Calculated properties

| Formula | Symmetry | Case | Theory | Result |
|---|---|---|---|---|
| CaCuPtGe2 | I-4m2 | (100) surface, 8.4 Å film | HSE12+SOC | density of electronic states g(E) within roughly 0.2 eV on either side of the Fermi level 0.304 states/eV per atom |
| Nb4Sn3 | I4/mmm | neutral tin-on-niobium antisite defect (Sn_{Nb}) (14-fold site), 35-atom cell | EV93 | density of electronic states g(E) within roughly 0.4 eV on either side of the Fermi level 0.542 states/eV per atom |